DFT results

1. NaPdO₆I (space group P312, #149): PBEsol average electronic part of the relative permittivity 4.989, zero-frequency electronic refractive index (directional average) 2.234
2. Ta4AlGe (space group I422), (100) surface, 12.5 Å film: HSE06 calculated Eg 0.0 eV
3. Pb₄SSeTe₂ (space group Cm, #8): PET-OMAD-S (machine-learned potential) E_f -0.4 eV/atom
4. Ti₄MoAl₃ intermetallic (space group Cm, #8), neutral antisite titanium on the aluminum sublattice (next to 3 Al, 2 Mo and 7 Ti), 32-atom host supercell, chemical potentials taken from the elemental phases: PET-MAD-S 1.6 (machine-learned potential) ΔEf 0.7 eV
5. Ti₅Se₄ (titanium selenide) (space group I4/m, #87), (0 0 1) slab, 5.1 Å thick layer: HSE06 work function 3.7 eV
6. YHfSb (yttrium hafnium antimonide) (space group P4/nmm, #129), neutral hydrogen interstitial, 24-atom host supercell, chemical potentials taken from the elemental phases: PBEsol ΔEf -0.8 eV
7. ZrNbCAs (space group P3̄m1, #164): PBEsol elastic constant C33 350.1 GPa, elastic constant C44 175.4 GPa, νH 0.229, longitudinal sound speed in the polycrystalline material 7.022 km s⁻¹, speed of sound (shear waves, polycrystal) 4.161 km s⁻¹, Debye temperature from elastic wave velocities 557.3 K
8. RuPtNi₂Al₄ intermetallic (space group P4/mmm, #123), gold-on-nickel substitution (site 1 of 2), 1-in-8 replacement: optB86b-vdW (remark: doubtful: it includes the strain energy of another functional's geometry) substitutional energy 1.1 eV
9. akimotoite (MgSiO₃), iridium-on-magnesium substitution, 1-in-14 replacement: LDA (remark: doubtful: differences from other cells or methods may come from unequal k-meshes, smearings or other settings) maximum site-projected spin moment 0.706 μB
10. Ca₂RuH₆ (calcium ruthenium hydride) (space group Fm3̄m, #225), (1 1 1) slab, 16.4 Å thick layer: r²SCAN+D3(BJ)-ATM E_surf 0.7 J/m^2
11. Rb3RhH6 (space group Fm-3m): HSE06 lattice parameter a 8.726 Å, crystal density 3.653 g/cc, average nearest-neighbour interatomic distance 2.061 Å, shortest nearest-neighbor distance 1.665 Å
12. FeMoO₄Cl (space group P4/nmm, #129), 2D slab, 1 layer thick: HSE03 (remark: not the ground state) CBM depth below vacuum 6.2 eV
13. PtTe (platinum telluride) (space group R3̄m, #166), rhenium-on-platinum substitution, 1-in-14 replacement: r²SCAN+rVV10 substitutional energy 2.3 eV
14. LaPd₄Sn₂ intermetallic (space group P4₂/mnm, #136), (0 0 1) slab, 4.2 Å thick layer: PBEsol near-Fermi-level density of states (DOS, window half-width ≈ 0.2 eV) 1.023 states/eV per atom
15. Ti₂NbIn intermetallic (space group P4/mmm, #123): MACE-MPA-0 (machine-learned potential) min. optical phonon freq. at Γ (imag. as negative) 120.4 cm⁻¹
16. VNbO₄ (vanadium niobium oxide) (space group P2/c, #13): r2SCAN maximum site-projected spin moment 1.595 μB
17. YPSe₄ (space group P1̄, #2), 2D slab, 1 layer thick: r²SCAN+D3(BJ) cleavage energy 0.3 J/m^2
18. Rb₂IrO₂F₄ (space group C2/m, #12), (1 1 0) slab, 10.3 Å thick layer: PBEsol work function 4.1 eV
19. Mg₂AgAlS₄ (magnesium silver aluminum sulfide) (space group I4̄2m, #121), (1 0 0) slab, 14.2 Å thick layer: r2SCAN E_surf 0.9 J/m^2
20. YNi₂Zn₃ intermetallic (space group P6/mmm, #191), neutral antisite zinc on the yttrium sublattice, 36-atom host supercell, chemical potentials taken from the elemental phases: optB88-vdW (remark: doubtful: it includes the strain energy of another functional's geometry) ΔEf 2.4 eV
21. Ag2Cu2In (space group R-3m), (10-11) surface, 10.0 Å film: r2SCAN near-Fermi-level density of states (DOS, window half-width ≈ 0.2 eV) 0.279 states/eV per atom
22. Sc2Rh5AlB2 (space group P4/mbm), neutral Rh vacancy (4-fold site), 40-atom cell, from the pure elements: r2SCAN ΔEf 2.8 eV
23. Zr₂BiO₂ (zirconium bismuth oxide) (space group I4/mmm, #139): HSE06 (remark: doubtful: it includes the strain energy of another functional's geometry) E_f -2.3 eV/atom
24. Sr₅Ge₃ (strontium germanide) (space group I4/mcm, #140): r2SCAN near-Fermi-level density of states (DOS, window half-width ≈ 0.4 eV) 0.422 states/eV per atom